First-principles data

Formula & Space group & System & Theory & Remark & Substitutional energy [eV] \\
\hline
NbSi4Ti & F222 & substitutional W impurity at the Nb site (W_Nb), substitution level 1/6 & DFT (PBEsol) & - & 0.80 \\
Ga2InN3 & R3 & substitutional Cd impurity at the In site (Cd_In) (site 2 of 2), substitution level 1/4 & PBE+D3 & doubtful: it includes the strain energy of another functional's geometry & 1.98 \\